Calculated properties

At the vdW-DF2 level, InB3N4 (space group P-43m) (remark: without LO-TO splitting) shows a highest-frequency Γ mode without LO–TO splitting of 943 cm⁻¹.
At the MACE-MPA-0 (machine-learned potential) level, AlAsO4 (space group I-4) shows an elastic tensor component C44 of 14.83 GPa, a Poisson's ratio (Voigt–Reuss–Hill average) of 0.180, a speed of sound (longitudinal, polycrystalline) of 4.160 km s⁻¹, a v_t (polycrystal) of 2.598 km s⁻¹ and a θ_D^el of 327.6 K.
According to revPBE, TaNbFe4In2 (space group R-3m) (-1.2% biaxial strain in the (0001) plane) has an atomic volume of 14.5 Å^3/atom.
At the PBEsol level, ordered Cd0.25Zn0.75Se (space group Pm) shows a crystal density of 5.440 g/cm^3, a nearest-neighbor distance averaged over all atoms of 2.462 Å, a lattice constant a of 6.671 Å, a lattice parameter b of 4.051 Å, a lattice constant c of 7.054 Å and a conventional unit cell angle β of 90.06 deg.